Simulation summary

Task: estimate the rVV10 result for trigonal InGeTe3 (space group P-31m).
Answer: formation energy -0.1 eV per atom

Q: What does SCAN give for cubic TiNbMo2 (space group Fm-3m) (remark: doubtful: it includes the strain energy of another functional's geometry)?
A: The formation energy is -0.1 eV per atom.

Q: What does PET-OMat-S (machine-learned potential) give for tetragonal HfScCu (space group P4/mmm)?
A: The formation energy is -0.1 eV per atom.

Q: What does MS-B86bl give for rhombohedral Zr2W2C3 (space group R-3m) (remark: doubtful: it includes the strain energy of another functional's geometry)?
A: The formation energy is -0.5 eV per atom.

Q: What does PET-OMat-S (machine-learned potential) give for tetragonal Hf3Zn2In (space group P4/mmm)?
A: The formation energy is -0.2 eV per atom.

Task: estimate the optB88-vdW result for B19 MoIr (space group Pmma).
Answer: formation energy -0.4 eV per atom

Q: What does rSCAN give for tetragonal K2AgOI (space group P4/mmm) (remark: doubtful: it includes the strain energy of another functional's geometry)?
A: The formation energy is -1.2 eV per atom.

Task: estimate the PBEsol result for orthorhombic Eu2Rh4AsP3 (space group Amm2).
Answer: formation energy -1.0 eV per atom